Computed values

Crystal; Symmetry; System; Functional; Remark; Result; observed
sodium zinc orthosilicate; Pc; -; r2SCAN; -; "ρ_calc 3.39 g cm⁻³; energy relative to competing phases -19 meV per atom; atomisation energy per atom 4.80 eV per atom"; density 3.4 g/cm³ (single crystal)
orthorhombic lanthanum dititanate; Cmc21; -; HSE06; -; "computed minimum direct energy gap 4.61 eV; computed band gap including spin-orbit coupling 4.44 eV"; "La2Ti2O7 (P21): optical gap 4.0 eV; La2Ti2O7 (monoclinic perovskite, P21): band gap 3.8 eV"
Sn16In31CrSe16; P2; -; r2SCAN+rVV10; -; volume 32.2 Å3/atom; -
Al2Ag3Rb; Cmcm; interstitial F atom; r2SCAN; -; "F–host binding energy for a single guest atom 3.96 eV; effective volume of one added fluorine atom 10.7 Å³; F-induced change in net cell magnetic moment (one atom added) 0.00 μB"; -
Ir2PrB2; Fddd; -; r2SCAN; -; "ρ_calc 11.99 g cm⁻³; energy relative to competing phases -69 meV per atom; Fermi-level density of states 0.40 per eV per atom"; -
In2Se2S; I41md; (110) surface; r2SCAN; on (110), C next to In, H to S; energy of dissociatively adsorbed CH4 with adjacent fragments, using the r²SCAN functional 0.04 eV; -
ScCu2Al; Fm-3m; (110) surface; r2SCAN; -; workfunction 3.83 eV; -
Pd3CaP; P4/nmm; -; r2SCAN; -; "G 42 GPa; modulus of elasticity in tension 111 GPa"; -
β-strontium carbodiimide; -; start: r²SCAN; G0W0@r2SCAN; -; "lowest direct r2SCAN+G0W0 bandgap 6.48 eV; lowest direct bandgap relative to the fundamental bandgap (one-shot GW from r2SCAN) 0.97 eV"; -
In2Ba; Imma; (013) surface; r2SCAN; -; workfunction 2.17 eV; -
Hf6ScN8; Fm-3m; -; revTPSS; -; "ρ_calc 11.32 g cm⁻³; Fermi-level density of states 0.12 per eV per atom"; -
ordered Cd0.2Zn0.8Te0.8Se0.2; Imm2; Li-for-Zn substitution; derived from HSE06 and from a hydrogen-like model (on r2SCAN+rVV10's band mass); -; depth of the dopant acceptor level from the nearest band edge 0.04 eV; -